crystal  space group  system  method  electron work function [eV]
Ta<sub>3</sub>Cr<sub>3</sub>C  Fd-3m  (110) face, Cr termination above 2 Ta  DFT-r2SCAN  4.04
YPt<sub>2</sub>B  P6<sub>2</sub>22  (10-10) face, a half-occupied layer of Pt termination above Pt  DFT-r2SCAN  4.12
FeSi-type OsSi  P213  (111) surface, ending in Os over 3 Si  DFT-r2SCAN  4.72
Zr<sub>3</sub>Pt<sub>4</sub>  R-3  (11-20) face, a half-occupied layer of Pt termination above Zr  DFT-r2SCAN  4.09
AgCr2S4  Fd-3m  (111) surface, ending in Ag over 3 S  DFT-r2SCAN  5.73
full-Heusler Fe<sub>2</sub>CrSi  -  (100) face, 2 Fe termination above CrSi  DFT-r2SCAN  4.40
SrLaZn<sub>2</sub>Si<sub>2</sub>  P-3m1  (10-11) face, La termination above Zn  DFT-r2SCAN  2.52
Ag3Sn  Imm2  (101) surface, ending in AgSn over 2 Ag  DFT-r2SCAN  4.43